At the DFT (PBEsol) level, HfBi2 (Pnnm, orthorhombic) (crystal structure from r2SCAN, cell edges c, a, b in order of increasing length) (remark: without dispersion, so weakly bound layers or chains may lie too far apart) shows a ρ₀λ product along a (constant mean free path approximation) of 111 ×10⁻¹⁶ Ω m², a (ρ₀λ)_b, constant mean free path of 50.4 ×10⁻¹⁶ Ω m², a ρ₀λ product along c (constant mean free path approximation) of 55.6 ×10⁻¹⁶ Ω m² and a ρ·λ (constant-MFP model, with ρ taken as 3/Tr σ) of 64.1 ×10⁻¹⁶ Ω m².